Crystal  Symmetry  Case  Theory  Result
barium indate  #46  O 1s core-level photoemission, reference: IrO2, in space group 136  r2SCAN meta-GGA  BE relative to the VBM 528.12 eV; core-level ΔE_b -1.88 eV; initial-state CLS -3.15 eV; final-state contribution to the core-level shift 1.27 eV
In₂AsP  #122  As 3d core-level photoemission, reference: arsenic, in space group 166  r2SCAN meta-GGA  BE relative to the VBM 40.08 eV; core-level ΔE_b -1.62 eV; initial-state CLS -1.83 eV; final-state contribution to the core-level shift 0.21 eV
2H-molybdenum diselenide  -  Se 3d5/2 core-level photoemission  HSE06 hybrid DFT  BE relative to the VBM 53.25 eV
GaAl3P4  P-43m  Al 2p3/2 core level  HSE06 hybrid DFT  BE relative to the VBM 72.35 eV
trirutile-type magnesium tantalate  -  O 1s core-level photoemission, reference: IrO2, in space group 136  r2SCAN meta-GGA  BE relative to the VBM 528.34 eV; core-level ΔE_b -1.66 eV; initial-state CLS -3.24 eV; final-state contribution to the core-level shift 1.57 eV
KAs₄O₆Br  #191  Br 3d5/2 core-level photoemission  HSE06 hybrid DFT  BE relative to the VBM 65.77 eV
BaCuP₂O₇  #2  P 2p core-level photoemission, reference: CoP, in space group 62  r2SCAN meta-GGA  BE relative to the VBM 131.50 eV; core-level ΔE_b 2.00 eV; initial-state CLS -0.61 eV; final-state contribution to the core-level shift 2.61 eV
AlWO4  C2/m  Al 2p3/2 core level  r2SCAN+U  BE relative to the VBM 74.03 eV
Bi2Ga4O9  Pbam  Bi 4f core level, reference: bismuth, in space group 166  r2SCAN meta-GGA  BE relative to the VBM 157.05 eV; core-level ΔE_b 0.05 eV; initial-state CLS -1.40 eV; final-state contribution to the core-level shift 1.45 eV
monoclinic GaAlO₃  -  Ga 2p core-level photoemission, reference: gallium, in space group 64  r2SCAN meta-GGA  BE relative to the VBM 1115.72 eV; core-level ΔE_b -0.68 eV; initial-state CLS -3.03 eV; final-state contribution to the core-level shift 2.35 eV
InGa7O12  P-1  O 1s core level  HSE06 hybrid DFT  BE relative to the VBM 526.98 eV
monoclinic strontium aluminosilicate  #15  O 1s core-level photoemission, reference: IrO2, in space group 136  r2SCAN meta-GGA  BE relative to the VBM 529.02 eV; core-level ΔE_b -0.98 eV; initial-state CLS -4.07 eV; final-state contribution to the core-level shift 3.09 eV